Computed values

Compound & Space group & System & Method & Remark & Result \\
\hline
perovskite SrHfO3 with 1 Y for Hf and 1 Nb for Hf in 8 formula units & - & lowest arrangement found, stress-free, space group P-1, pseudocubic axes a ≤ b ≤ c, single domain at 0 K and fixed strain & PBEsol & the same calculation in r2SCAN+rVV10 missed its lab check & orientationally averaged static dielectric constant 43.4; static relative permittivity along the a axis 51.9; b-axis static k value 46.5; zero-frequency relative permittivity for E ∥ c 31.7 \\
gas-phase reaction InEt2(hmds) + H2O → InEt(hmds)(OH) + C2H6 & - & hmds: bis(trimethylsilyl)amido & ωB97M(2)//PBE0-D3(BJ) & not checked against measurements & reaction enthalpy at 298 K -64.7 kJ mol⁻¹ \\
OH-terminated m-ZrO2(-111) (4.5 bridging OH nm⁻²) & - & surface O atom (bonded to 3 Zr, and to Si of the adsorbate; 0.8 Å below the adsorbate-free surface's top heavy atom) beside reacted SiHCl3 (split into Cl2HSi (on O and Zr) and Cl (on Zr)), coverage 0.75 per nm² & r2SCAN ΔSCF on r2SCAN+rVV10 geometries & its lab check passed, but had no case like this; other products may be lower & O 1s core-electron binding energy (CEBE) from the adsorbate-free substrate's vacuum level on a scale anchored to one measured line 535.34 eV; O 1s core-level shift with respect to the substrate line 0.68 eV; O 1s initial-state shift vs. the substrate line 0.35 eV; final-state relaxation term in BE(O 1s) − BE(substrate O 1s) 0.33 eV \\
MgO & Fm-3m & Ge on Mg's site, charge +2, no free-carrier scattering, 1e20 defects/cm³ & r2SCAN + T-matrix and Boltzmann transport & this method missed its lab check on dopants that give free carriers; the defect's scattering is probably a little low & lattice contribution to thermal conductivity at 300 K including boundary scattering with Lb = 20 nm 16.6 W/mK; lattice contribution to thermal conductivity at 300 K including boundary scattering with Lb = 100 nm 25.7 W/mK; lattice contribution to thermal conductivity at 300 K including boundary scattering with Lb = 1000 nm 34.3 W/mK \\